Calculated properties

## Li$_3$Mn$_4$Co$_5$Ge$_4$ in P$\bar{4}$3m
DFT-PBE results
magnetic moment: 0.91 Bohr magnetons per atom

## ZrNCl in P3m1
r²SCAN+D4 results
magnetic moment: 0.00 Bohr magnetons per atom

## CaSi$_2$P$_2$F$_2$ in P3m1
r²SCAN+rVV10 results
magnetic moment: 0.00 Bohr magnetons per atom

## Na$_2$Ti$_3$Br$_8$ in R$\bar{3}$m
r²SCAN+rVV10 results
magnetic moment: 0.15 Bohr magnetons per atom

## TiVN$_2$ in Fd$\bar{3}$m
DFT (r2SCAN) results
magnetic moment: 0.00 Bohr magnetons per atom

## Pd$_8$Au in I4/mmm
DFT-PBE results
magnetic moment: 0.00 Bohr magnetons per atom

## MnFeO$_4$ in Cmmm
DFT (r2SCAN) results
remark: the magnetic order is undecided
magnetic moment: 0.17 Bohr magnetons per atom

## YScS$_3$ in Pnma
DFT (r2SCAN) results
magnetic moment: 0.00 Bohr magnetons per atom

## TlCr2RuO8 in C2/m
DFT (r2SCAN) results
magnetic moment: 0.00 Bohr magnetons per atom

## Y$_2$Rh$_3$Si$_5$ in Ibam
DFT (r2SCAN) results
magnetic moment: 0.00 Bohr magnetons per atom

## NaScP$_2$S$_6$ in Fdd2
DFT (r2SCAN) results
magnetic moment: 0.00 Bohr magnetons per atom

## auricupride (Cu$_3$Au)
DFT (r2SCAN) results
magnetic moment: 0.00 Bohr magnetons per atom

## Li$_2$Fe$_3$SbO$_8$ in Cm
hybrid DFT (HSE06) results
magnetic moment: 0.36 Bohr magnetons per atom

## Tl2HgI4 in P21/c
r²SCAN+rVV10 results
magnetic moment: 0.00 Bohr magnetons per atom

## ordered KMg$_{0.5}$Cd$_{1.5}$Bi$_2$ in P$\bar{4}$m2
DFT (r2SCAN) results
magnetic moment: 0.00 Bohr magnetons per atom

## CsMnReCl$_7$ in P3m1
r²SCAN+U results
remark: the magnetic order is undecided
magnetic moment: 0.00 Bohr magnetons per atom

## Rb2NaSbCl6 in Fm-3m, No. 225
r²SCAN+rVV10 results
magnetic moment: 0.00 Bohr magnetons per atom

## LuZrN$_2$ in R$\bar{3}$m
DFT (r2SCAN) results
magnetic moment: 0.00 Bohr magnetons per atom

## NaSr$_2$GdTe$_4$ in I$\bar{4}$m2
r²SCAN+rVV10 results
magnetic moment: 0.00 Bohr magnetons per atom

## Sc$_2$Zr$_3$Sb$_3$ in P6$_3$/mcm
DFT (r2SCAN) results
magnetic moment: 0.19 Bohr magnetons per atom

## L12 LaPb$_3$ in Pm$\bar{3}$m
BEEF-vdW results
magnetic moment: 0.00 Bohr magnetons per atom

## Li2MnWO6 (lithium manganese tungsten oxide) in R3, No. 146
r²SCAN+U results
magnetic moment: 0.00 Bohr magnetons per atom

## AgCuHgI$_4$ in I$\bar{4}$
r²SCAN+rVV10 results
magnetic moment: 0.00 Bohr magnetons per atom

## Ba$_2$MnCrO$_6$ in R$\bar{3}$m
DFT (r2SCAN) results
magnetic moment: 0.10 Bohr magnetons per atom

## PdScO$_2$ in P6$_3$/mmc
DFT (r2SCAN) results
magnetic moment: 0.00 Bohr magnetons per atom

## Ti$_2$FeSi$_2$ in P4/mbm
DFT (r2SCAN) results
magnetic moment: 0.00 Bohr magnetons per atom

## LiIrSn$_4$ in I4/mcm
DFT-PBE results
magnetic moment: 0.00 Bohr magnetons per atom

## Y$_2$Co$_2$Al in Immm
DFT (r2SCAN) results
magnetic moment: 0.46 Bohr magnetons per atom

## TlPb$_2$SbTe$_4$ in Cmmm
DFT (r2SCAN) results
magnetic moment: 0.00 Bohr magnetons per atom

## CaAl2ThO6 in Pmma
hybrid DFT (HSE06) results
magnetic moment: 0.00 Bohr magnetons per atom

## Cu3Mn2O6 in C2/m
r²SCAN+rVV10 results
magnetic moment: 0.45 Bohr magnetons per atom

## Sc2Co3Ni in R-3m
DFT (r2SCAN) results
magnetic moment: 0.52 Bohr magnetons per atom